Calculated properties

monoclinic As2 Fe1 O6 Sr2 [#12] by HSE06 → calculated gap between filled and empty levels 2.962 eV, largest spin moment on one atom 3.534 μB
triclinic Cd3 Hg2 S1 Te4 [#1], Zn dopant on a Cd site (next to 4 Te), 1 of 9 replaced by PBEsol → calculated gap between filled and empty levels 0.000 eV
tetragonal Ag1 La1 O1 Se1 [#129], Cd dopant on an Ag site, 1 of 8 replaced by HSE06 → calculated widest gap near the Fermi level 1.760 eV, calculated gap between filled and empty levels 0.000 eV
tetragonal Ge1 Ni3(100) [#139], 3.6 Å thick film by LDA → work function 4.9 eV